hybrid DFT (HSE06) run on AlCLi in F4̄3m, No. 216 finished: theoretical VBM–CBM gap = 1.54 eV
hybrid DFT (HSE06) run on BC₃₅N₂ in Cm, No. 8 finished: theoretical VBM–CBM gap = 0.00 eV
DFT (r2SCAN) run on BeF₄Hg in Pmn2₁, No. 31 finished: theoretical VBM–CBM gap = 2.87 eV
hybrid DFT (HSE06) run on In₄Ni₈TaTe₈ in P6₃/mmc, No. 194 finished: theoretical VBM–CBM gap = 0.00 eV
hybrid DFT (HSE06) run on Cu₆GePt₃ in Cmmm, No. 65 finished: theoretical VBM–CBM gap = 0.00 eV
hybrid DFT (HSE06) run on HgO₆TeTi in P312, No. 149 finished: theoretical VBM–CBM gap = 2.73 eV
r2SCAN+rVV10 run on N₂O₃RbTi₄ in R3̄m, No. 166 finished: theoretical VBM–CBM gap = 0.00 eV
DFT (r2SCAN) run on Ba₂C₁₀LaO₃ in Pmmn, No. 59 finished: theoretical VBM–CBM gap = 0.00 eV
hybrid DFT (HSE06) run on CrPO4 in C2/m finished: theoretical VBM–CBM gap = 4.20 eV
r2SCAN+rVV10 run on Cs₂Ge₂₄Li₄P₂₄Sr in P4/m, No. 83 finished: theoretical VBM–CBM gap = 1.49 eV
DFT (r2SCAN) run on SrHf20Se12 in P2/m finished: theoretical VBM–CBM gap = 0.00 eV
DD-r2SCANH with spin-orbit coupling run on barium metatantalate (BaTa₂O₆) in Pbam, No. 55 finished: theoretical VBM–CBM gap = 5.29 eV [measured: BaTa2O6 (orthorhombic): band gap = 4.1 eV]